crystal & symmetry & system & theory & average discharge voltage to a 0.05 V cutoff vs. Li metal [V] & lithium storage capacity with a lower cutoff voltage of 0.05 V [mAh/g] & ΔV/V$_0$ after Li uptake to a lower cutoff of 0.05 V [%] \\
\hline
Ta7TeS13 & R3 & metal: Li, role: anode & r²SCAN+rVV10 & 1.34 & 414 & 84 \\